Simulation summary

At the PBEsol level, CoAlO3 in R-3 shows a cell parameter a of 4.786 Å and a c-axis lattice parameter of 12.86 Å. At the PBE+D3(BJ) level, In3AlGa2S3Se3 in Cm, No. 8 shows a cell parameter a of 6.588 Å, a b-axis lattice constant of 11.41 Å, a c-axis lattice parameter of 16.09 Å, a density of 4.634 g/cm³, a mean nearest-neighbour distance of 2.490 Å and a β angle of the conventional unit cell of 90.01 degrees.